Q: What does hybrid DFT (HSE06) give for the Bi-H pair (Bi$_{Si}$–H$_{i}$) in diamond cubic Si in Fd$\bar{3}$m (remark: shallow levels aren't counted)?
A: The only thermodynamically stable charge state is 0 e.